Within r²SCAN+rVV10, Cd4AlPTe4 (P21) is found to have a calculated E_g (direct) of 1.10 eV.